Q: What does r2SCAN give for Ti2Ni9Pd (space group P4/mmm, tetragonal)?
A: The field gradient Vzz (Ti) is -0.02 ×10²¹ V/m², the field gradient Vzz (Pd) is -1.50 ×10²¹ V/m², the field gradient's asymmetry (Pd) is 0.00, the quadrupole coupling size (Pd) is 23.9 MHz and the highest NQR line (Pd) is 7.17 MHz.

Q: What does r2SCAN give for EuAg5 (space group P6/mmm, hexagonal)?
A: The electrons per atom (filled shells, Eu 5d) is 1.5, the band centre from the Fermi level (filled shells, Eu 5d) is -2.86 eV, the electrons per atom (filled shells, Eu 4f) is 6.9, the band centre from the Fermi level (filled shells, Eu 4f) is -0.38 eV, the electrons per atom (filled shells, Ag 4d) is 9.8 and the band centre from the Fermi level (filled shells, Ag 4d) is -4.94 eV.

Task: estimate the r2SCAN result for Sc3Au2Ga3 (space group Cmcm, orthorhombic).
Answer: formation energy -0.76 eV/atom

Q: What does r2SCAN give for PrCoAl4 (space group Pmma)?
A: The interband ε2 (3 eV) is 19 and the interband ε2 (5 eV) is 9.0.

Q: What does r2SCAN give for Sc2CuSi3 (space group Fmmm, orthorhombic)?
A: The elastic constant (C44) is 83.6 GPa, the elastic constant (C55) is 68.0 GPa and the elastic constant (C66) is 67.3 GPa.

Task: estimate the r²SCAN+U result for Tl2MgVF6 (space group Fm-3m, cubic).
Answer: effective density of valence states at 300 K 4.6e+21 per cm³, distance to the next valence band of its spin 0.00 eV and distance to the valence top of the other spin 2.70 eV

Task: estimate the r²SCAN+rVV10 result for SiCl2 (space group C2/c).
Answer: electron density of states mass 2.2 m_e, effective density of conduction states at 300 K 8.3e+19 per cm³, distance to the next conduction band 0.00 eV, hole mass 8.0 m_e, hole density of states mass 11 m_e and effective density of valence states at 300 K 9.7e+20 per cm³

Task: estimate the r2SCAN result for Ca2Lu2Sn2O (space group I4/mmm).
Answer: states at the Fermi level per eV per atom of its element (Ca 3d) 0.014, states at the Fermi level per eV per atom of its element (Lu 5d) 0.094, states at the Fermi level per eV per atom of its element (Lu 4f) 0.001, states at the Fermi level per eV per atom of its element (Sn 5s) 0.002, states at the Fermi level per eV per atom of its element (Sn 5p) 0.095 and states at the Fermi level per eV per atom of its element (O 2p) 0.010

Task: estimate the r²SCAN+U result for MgFeCr4O8 (space group Cm, monoclinic).
Answer: elastic constant (C44) 63.4 GPa, elastic constant (C55) 67.7 GPa, elastic constant (C66) 72.9 GPa, elastic constant (C15) -12.7 GPa, elastic constant (C25) 22.0 GPa and elastic constant (C35) 9.5 GPa

Task: estimate the HSE06 result for C11H9ClN2 (space group P-1).
Answer: calculated band gap 3.67 eV

Task: estimate the r²SCAN+U result for YCr4Cm3O12 (space group Pm).
Answer: electrons per atom (filled shells, Cm 5f) 7.1, band centre from the valence band top (filled shells, Cm 5f) -1.22 eV, electrons per atom (filled shells, O 2p) 4.9 and band centre from the valence band top (filled shells, O 2p) -3.38 eV

Q: What does r2SCAN give for CuCrSbO6 (space group P4_2nm, tetragonal)?
A: The mean field temperature is 342 K, the Curie Weiss temperature is -458 K and the magnon bandwidth is 123 meV.